Calculated properties

1. CsTlI2 (P4/mmm, #123): r2SCAN+rVV10 effective mass of holes in the a–b plane 0.76 m_e, m*<sub>h</sub>,∥c 2.6 m_e
2. C<sub>8</sub>H<sub>8</sub>N<sub>6</sub>O<sub>12</sub> (P-1, no. 2): r2SCAN+rVV10 ΔE<sub>f</sub> -0.28 eV per atom
3. AcAlTeO<sub>6</sub> (P-31c, no. 163): r2SCAN shifted to the HSE06 gap n<sub>o</sub>(589 nm) 1.84, index of refraction for c-polarized light (589 nm) 1.83
4. WPd<sub>2</sub>Au intermetallic (R-3m, no. 166): r²SCAN tungsten electric field gradient (V<sub>zz</sub>) 7.95 ×10²¹ V/m², W quadrupolar asymmetry parameter η<sub>Q</sub> 0.00, palladium electric field gradient (V<sub>zz</sub>) 5.60 ×10²¹ V/m², Pd quadrupolar asymmetry parameter η<sub>Q</sub> 0.00, magnitude of C<sub>Q</sub>(Pd) 89.3 MHz, highest Pd NQR frequency 26.8 MHz
5. Li<sub>3</sub>WRh<sub>4</sub> intermetallic (I4/mmm, no. 139): r²SCAN L* value 83, colour parameter a* 1, colour coordinate b* 2, CIELAB chroma 3
6. NaTi<sub>2</sub>I<sub>6</sub> (sodium titanium iodide) (C2, no. 5): r2SCAN+U+rVV10 electron mass 16° off the a-axis 2.6 m_e, electron mass parallel to the b-axis 2.6 m_e, conduction-band effective mass at 16° from the normal to the (001) plane 8.9 m_e
7. CuAuSeS<sub>3</sub> (P2<sub>1</sub>/m, no. 11): r²SCAN hole effective mass at 6° from [10−1] 0.60 m_e, m<sub>h</sub>* along b 0.94 m_e, hole effective mass at 24° from [101] 1.1 m_e
8. Zr<sub>2</sub>TiAuC (zirconium titanium gold carbide) (P4/mmm, no. 123): r²SCAN mean imaginary part of the interband dielectric function from 800 to 2500 nm 19